HSE06 predicts that a gold atom occupying a bismuth lattice site in SrBi$_2$O$_6$ (strontium bismuth oxide) [P$\bar{3}$1m] (1 in 6) has a calculated widest gap near the Fermi level of 3.005 eV and a calculated gap between filled and empty levels of 3.005 eV. When undoped SrBi2O6 (P-31m) is measured, the optical gap is 1.93 eV (diffuse reflectance).

r²SCAN gives Y$_6$C$_2$PS$_3$ [C2/m] a density of states within about 0.4 eV of the Fermi level of 0.167 states/eV per atom.

MS0 gives a neutral vacant antimony site (3-fold site) in Sr$_2$Mg$_2$Sb$_3$ (strontium magnesium antimonide) [P$\bar{1}$] (28-atom cell, from the pure elements) (remark: doubtful: it includes the strain energy of another functional's geometry) a formation energy of 2.73 eV.

MVS predicts that the (010) surface plane of Ag$_2$SnTiS$_4$ (silver tin titanium sulfide) [Pmn2$_1$] (13.1 Å film) has an electron affinity of 4.34 eV.

HISS predicts that Ir$_4$CuAuZn$_6$ intermetallic [C2/m] has a volume of 13.7 Å³/atom.

r²SCAN predicts that Hf$_5$BN$_4$ [I4/m] has a density of states within about 0.4 eV of the Fermi level of 0.236 states/eV per atom.

PBEsol+D3(BJ) gives the (010) surface plane of Ag$_2$GeTe$_3$ [Cmc2$_1$] (7.6 Å film) (remark: doubtful: it includes the strain energy of another functional's geometry) a surface energy of 0.42 J/m2.

r²SCAN predicts that the (100) surface plane of PdFeOTe [P4/nmm] (7.7 Å film) has a magnetic moment of 0.93 μB/atom.

HISS predicts that Au$_2$Ag$_6$Sb (gold silver antimonide) [Immm] has a calculated band gap of 0.00 eV.

r2SCAN+rVV10 predicts that LiSb$_3$O$_4$Cl$_2$ [Amm2] has a formation energy of -1.55 eV/atom.

LDA predicts that Pb substituting for Mo in scheelite-type CaMoO4 [I41/a] (1 in 8) (remark: doubtful: it includes the strain energy of another functional's geometry) has a substitution energy of 9.57 eV.

rVV10 gives an atomically thin sheet of stannic selenide [R$\bar{3}$m] (2 layers) an ionization potential of 6.11 eV.

TASK gives the (010) surface plane of Pt$_5$NiGe$_3$ (platinum nickel germanide) [Amm2] (17.3 Å film) a density of states within about 0.2 eV of the Fermi level of 0.255 states/eV per atom.

HSE06 gives the (001) surface plane of Pb$_3$SeTe$_2$ [P4/nmm] (18.8 Å film) an electron affinity of 3.59 eV.

HISS predicts that CoPt$_3$Cu$_4$ intermetallic [P$\bar{1}$] has a calculated band gap of 0.00 eV.

HSE06 predicts that the (100) surface plane of MgPb$_4$S$_4$Se [Imm2] (4.1 Å film) has a calculated band gap of 2.49 eV.

LDA gives a neutral vacant nitrogen site in U$_2$AsN$_2$ [P$\bar{3}$m1] (30-atom cell, from the pure elements) (remark: doubtful: it includes the strain energy of another functional's geometry) a formation energy of 4.17 eV.

r²SCAN gives ScPdSn intermetallic [P$\bar{6}$2m] a calculated band gap of 0.00 eV.

HSE12 gives the (001) surface plane of vanadium(III) oxyfluoride [P4$_1$2$_1$2] (6.1 Å film) (remark: doubtful: this k-mesh is coarse for a metal) an electron affinity of 2.88 eV.

r²SCAN predicts that a (100) surface slab of Ru$_4$Ir$_4$Co intermetallic (about 8 Å thick (on the ordered crystal's own axes)) (remark: doubtful) has a work function of 4.56 eV.

PBEsol+DMFT predicts that the (10-10) surface of WTi2O6 [P-31m] (4.3 Å film) has a largest lasting moment of a d shell in the paramagnet of 0.424 μB, a largest instantaneous moment of a d shell of 1.306 μB and a mass enhancement of the quasiparticles of 1.652.

LDA+SOC gives vanadium(II) oxide [P4/nmm] a calculated band gap of 0.00 eV.

HSE06 predicts that a lead atom occupying an indium lattice site (site 2 of 2) in Mg$_{12}$RhIn$_3$ intermetallic [P4/mmm] (1 in 6) has a density of states within about 0.4 eV of the Fermi level of 0.365 states/eV per atom.

r²SCAN predicts that BaAg$_3$In intermetallic [I4mm] has a volume of 26.2 Å³/atom.